Calculated properties

According to SevenNet-0 (machine-learned potential), rhombohedral Zn5Se4Te (#160) has a lowest optical-branch frequency at the BZ center (negative for an imaginary mode) of 30.22 cm⁻¹.
At the EAM (force field) level, orthorhombic W2Pd2AgAu (#74) shows a lowest optical-branch frequency at the BZ center (negative for an imaginary mode) of 49.00 cm⁻¹.
At the PET-OMat-S (machine-learned potential) level, ZrRh4Au4 (I4/mmm) shows a lowest optical-branch frequency at the BZ center (negative for an imaginary mode) of 84.81 cm⁻¹.
According to PET-OMat-S (machine-learned potential), orthorhombic LiGe6 (#63) has a lowest optical-branch frequency at the BZ center (negative for an imaginary mode) of -119.0 cm⁻¹.
According to r2SCAN, InMnAu2 (Fm-3m) has a lowest optical-branch frequency at the BZ center (negative for an imaginary mode) of 72.22 cm⁻¹.
At the PET-OMat-S (machine-learned potential) level, cubic TiTa15 (#221) shows a lowest optical-branch frequency at the BZ center (negative for an imaginary mode) of 71.86 cm⁻¹.
At the PBEsol level, Pt3Cu2 (R-3m) shows a lowest optical-branch frequency at the BZ center (negative for an imaginary mode) of 42.73 cm⁻¹.
At the PBEsol level, hexagonal ReCoGe (#189) shows a lowest optical-branch frequency at the BZ center (negative for an imaginary mode) of 90.13 cm⁻¹.
At the PBEsol level, tetragonal Hf2ZrNi4P4 (#121) shows a lowest optical-branch frequency at the BZ center (negative for an imaginary mode) of 45.05 cm⁻¹.
At the HSE06 level, tetragonal Ag6HgGa (#123) shows a lowest optical-branch frequency at the BZ center (negative for an imaginary mode) of 59.03 cm⁻¹.
At the PBEsol level, monoclinic TaNb2Mo8 (#12) shows a lowest optical-branch frequency at the BZ center (negative for an imaginary mode) of 145.2 cm⁻¹.
At the PET-OMat-S (machine-learned potential) level, tetragonal ScMnC2 (#129) shows a lowest optical-branch frequency at the BZ center (negative for an imaginary mode) of 121.4 cm⁻¹.
According to PET-OMat-S (machine-learned potential), tetragonal HfPd5Al4 (#123) has a lowest optical-branch frequency at the BZ center (negative for an imaginary mode) of 54.21 cm⁻¹.
At the PBEsol level, orthorhombic V11Co (#71) shows a lowest optical-branch frequency at the BZ center (negative for an imaginary mode) of 144.4 cm⁻¹.
At the HSE06 level, tetragonal Ti2Ni4AlGa (#123) (remark: doubtful: it relaxed to a cell whose proportions differ from the given one's by over 8%) shows a lowest optical-branch frequency at the BZ center (negative for an imaginary mode) of 79.15 cm⁻¹.
According to PBEsol, rhombohedral Al2V3Mo2 (#166) has a lowest optical-branch frequency at the BZ center (negative for an imaginary mode) of 148.3 cm⁻¹.
According to PET-OMAD-S (machine-learned potential), tetragonal KAlSe2 (#122) has a lowest optical-branch frequency at the BZ center (negative for an imaginary mode) of 47.42 cm⁻¹.
According to PBEsol, tetragonal CaAuAg3 (#107) has a lowest optical-branch frequency at the BZ center (negative for an imaginary mode) of 73.54 cm⁻¹.
According to PBEsol, cubic FeNi3S4 (#215) has a lowest optical-branch frequency at the BZ center (negative for an imaginary mode) of 119.0 cm⁻¹.
According to SevenNet-0 (machine-learned potential), monoclinic CoPt2Ni6 (#12) has a lowest optical-branch frequency at the BZ center (negative for an imaginary mode) of 100.2 cm⁻¹.
At the PBEsol level, tetragonal PtCoGeSi (#99) shows a lowest optical-branch frequency at the BZ center (negative for an imaginary mode) of 130.9 cm⁻¹.
According to CHGNet 0.3.0 (machine-learned potential), AlB2-type HfB2 (P6/mmm) (+1% uniaxial strain along [0001]) has a lowest optical-branch frequency at the BZ center (negative for an imaginary mode) of 230.4 cm⁻¹.
At the PBEsol level, tetragonal TaW7 (#139) shows a lowest optical-branch frequency at the BZ center (negative for an imaginary mode) of 130.0 cm⁻¹.
According to MACE-MPA-0 (machine-learned potential), rhombohedral CrFe5Ni (#160) has a lowest optical-branch frequency at the BZ center (negative for an imaginary mode) of 38.95 cm⁻¹.